gaseous Ge2H4, name: digermene
functional: B2GP-PLYP-D3(BJ)//ωB97X-D3(BJ)
vertical ionization potential: 8.11 eV

amorphous Ga-Zn-O with Ga:Zn = 1:2, O atom (bonded to 1 Ga and 2 Zn; 3.18 Å from the defect) at interstitial H (charge -1; as H on metal; nearest metals Zn at 1.6 Å, Zn at 1.6 Å, Zn at 2.6 Å, Zn at 2.8 Å and Zn at 3.5 Å)
functional: LAK on r2SCAN geometries
remark: such values missed their lab check; a learned potential made the glass; usually not the lowest form at this charge; includes a lasting rearrangement of the glass; the sign means little, as η is near 1
C_Q(¹⁷O): -4.95 MHz

NH$_2$- and NH-covered beta-phase Si$_3$N$_4$(0001) (6.0 and 6.0 per nm², respectively), N atom (in H6HfN3; bonded to 2 H and Hf; accepting an H bond from N; one of 3 alike) of the adsorbed product of the step N-HfCl(NH2)2* + NH3 → N-Hf(NH2)3* + HCl (earlier: HfCl4 binds at N-H and loses Cl as HCl, then NH3 replaces the grafted group's Cl with NH2, releasing HCl (twice)), coverage 0.67 per nm²
functional: PBEsol ΔSCF on r2SCAN+rVV10 geometries
remark: not checked against measurements; the product may have lower forms
shift in N 1s core ionisation energy relative to nitrogen attached to 3 H in NH$_3$ gas: -4.26 eV

TiPtSi [Pnma], r2SCAN structure, axes b < a < c
functional: r2SCAN + Boltzmann transport with a constant mean free path
remark: not checked against measurements
Δρ$_⊥$/ρ$_0$ (orbital, averaged over three axes, Bλ = 100 T·nm): 4.2 %
Δρ$_⊥$/ρ$_0$ (orbital, averaged over three axes, Bλ = 1000 T·nm): 170 %
longitudinal orbital MR ratio [ρ(B) − ρ(0)]/ρ(0) at Bℓ = 100 T nm, three-axis mean: 0.91 %
longitudinal orbital MR ratio [ρ(B) − ρ(0)]/ρ(0) at Bℓ = 1000 T nm, three-axis mean: 18 %

La on Zr's site in a stack of orthorhombic Hf0.5Zr0.5O2 between W(001) electrodes with 6.0 more O per nm², 8.0 Å from the electrode's outer plane at interface 1, in the orthorhombic Hf0.5Zr0.5O2, at a site bonded to 7 O, 7.5×10¹³ per cm²
functional: DFT (r2SCAN)
remark: one site in one model
defect charge state q at the Fermi level of the electrode: -1 e
ΔN$_{Bader}$ of the electrode due to the defect (positive for electrons gained): -0.40
net Bader charge of the La atom: 2.15 e
La–O bond length, the shortest bond of the La atom: 2.24 Å

bare Ru(0001) versus methylated amorphous SiO2 (a model of SiOCH), with 2.8 Si-CH3 and 1.4 OH per nm², initial uptake of dicarbonyl(cyclopentadienyl)cobalt with no inhibitor, precursor at 10 Pa
functional: transition-state theory on optB88-vdW//r2SCAN+rVV10 (no better than guessing on published processes)
remark: r2SCAN+rVV10 missed its lab check on sticking probabilities; first steps on ideal surfaces, not a film's selectivity; one patch of a glass that a learned potential made; the slab may have a lower form; this approach missed its lab check on selectivity; uptake on Ru(0001) may be too high
log10(R_Ru(0001)/R_SiOCH) for uptake at 150 °C: 15.0
log10(R_Ru(0001)/R_SiOCH) for uptake at 250 °C: 12.6
log10(R_Ru(0001)/R_SiOCH) for uptake at 350 °C: 11.3

dissociation of adsorbed NH$_2$N into adsorbed NH$_2$ and N on Mo(321)
functional: r2SCAN+rVV10//rev-vdW-DF2
remark: not checked against measurements
surface reaction energy ΔE, each adsorbate in its own cell: -2.53 eV

the gas-phase dissociative ionization e⁻ + Al(OSiH3) → Al + SiH3O⁺ (rearranged) + 2 e⁻
functional: r2SCAN-D4//ωB97X-D3(BJ)
remark: not checked against measurements
thermodynamic energy threshold E$_{thr}$ at 0 K: 12.08 eV